DFT results

Within r2SCAN, Ca2AgAu4Zn3 in P-4m2 is found to have a Re εr at 633 nm wavelength of -15 and a dielectric loss factor ε″ at 633 nm wavelength of 8.3. Within r2SCAN, LaFeZn11 in C2/m is found to have a magnetic moment of 0.0 μB per atom. HfFeCo2 in R-3m was studied in r2SCAN, where its magnetic moment equals 1.2 μB per atom. Within HSE06, K2PdBr4Cl2 in C2/m is found to have a calculated Eg of 1.4 eV.